At the LDA level, O6Si2Zr (C222) (-4.5% biaxial strain in the (100) plane) (remark: doubtful) shows a hole effective mass mh* harmonically averaged over directions of 2.097 m0.
According to LDA, wurtzite cadmium(II) sulfide (P63mc) (+4.5% shear strain between [11-20] and [0001]) has a hole effective mass mh* harmonically averaged over directions of 0.299 m0, a ΔE vs. the undeformed cell of 2.371 meV atom⁻¹ and a τ of 0.708 GPa. In experiments on unstrained CdS (P63mc), the hole mass is 0.8 m_e (density-of-states).
According to optB88-vdW, Ge8SSe7 (Cm) (+2.4% biaxial strain in the (001) plane, other dimensions held) (remark: doubtful) has a hole effective mass mh* harmonically averaged over directions of 0.467 m0.
At the rev-vdW-DF2 level, AlInSeTe (P3m1) (-0.8% biaxial strain in the (0001) plane) shows a hole effective mass mh* harmonically averaged over directions of 0.298 m0, a ΔE vs. the undeformed cell of 0.993 meV atom⁻¹ and a mean in-plane normal stress in the tension-positive convention of -0.641 GPa.
According to PBEsol, tetragonal tin(II) fluoride (+1.5% uniaxial strain along [001]) has a hole effective mass mh* harmonically averaged over directions of 1.721 m0, a ΔE vs. the undeformed cell of 0.127 meV atom⁻¹ and an applied uniaxial stress (σ > 0 for tension) of 0.468 GPa.
According to PBE, BiBr6Cs2Tl (Fm-3m) (-1.6% biaxial strain in the (001) plane) has a hole effective mass mh* harmonically averaged over directions of 0.164 m0, a ΔE vs. the undeformed cell of 2.833 meV atom⁻¹ and a mean in-plane normal stress in the tension-positive convention of -0.638 GPa.
At the PBEsol level, beta-magnesium dichloride (+1% biaxial strain in the (0001) plane) shows a hole effective mass mh* harmonically averaged over directions of 1.269 m0.
At the PBE level, normal spinel magnesium orthostannate (Fd-3m) (remark: doubtful) shows a hole effective mass mh* harmonically averaged over directions of 0.747 m0.
At the SCAN level, Ge2SbScSe5 (P3m1) shows a hole effective mass mh* harmonically averaged over directions of 0.472 m0.
At the PBEsol level, O10Ta3V (Pm) shows a hole effective mass mh* harmonically averaged over directions of 1.827 m0.
At the r2SCAN level, GeLaO7SiY (P1) (+1.2% biaxial strain in the (010) plane) (remark: doubtful) shows a hole effective mass mh* harmonically averaged over directions of 2.569 m0.
According to r2SCAN, C4Si3Sn (P-43m) (-0.8% uniaxial strain along [111]) has a hole effective mass mh* harmonically averaged over directions of 0.592 m0, a ΔE vs. the undeformed cell of 1.068 meV atom⁻¹ and an applied uniaxial stress (σ > 0 for tension) of -3.695 GPa.